| Formula | Space group | System | Method | Result |
|---|---|---|---|---|
| δ-Al3Ni2 | P-3m1 | +1.5% shear strain between [0001] and [11-20] | MACE-MPA-0 (machine-learned potential) | energy relative to the unstrained cell 0.858 meV/atom; shear stress 1.321 GPa |
| cubic magnesium cadmium telluride Mg3CdTe4 | P-43m | - | PET-MAD-S 1.6 (machine-learned potential) | energy of mixing from CdTe and MgTe in the F-43m structure -3.648 meV/atom |